Computed values

glycine sodium nitrate (Cc); r2SCAN meta-GGA; bulk-to-shear modulus ratio: 2.80; longitudinal speed of sound: 4.38 km/s; v<sub>t</sub>: 2.15 km/s; Debye-averaged speed of sound: 2.42 km/s; T<sub>Debye</sub>: 336 K; κ<sub>ph</sub>,min: 1.1 W m⁻¹ K⁻¹